Simulation summary

Calculations on a surface Hf atom (bonded to 6 O and H; 3.0 Å below the adsorbate-free surface's top heavy atom) beside intact adsorbed SiH3Cl on amorphous HfO2 with 6.7 OH per nm² (coverage 0.84 per nm²) with r2SCAN ΔSCF on r2SCAN+rVV10 geometries (remark: its lab check passed, but had no case like this; one small patch, and a learned potential made the glass; its calibration, in a metal, may not carry over; at best metastable, as a reacted form is lower; less sure for a transition metal in a compound) yield an EB(Hf 4f7/2) (adsorbate-free surface E_vac = 0, calibrated to one experimental line) of 20.79 eV.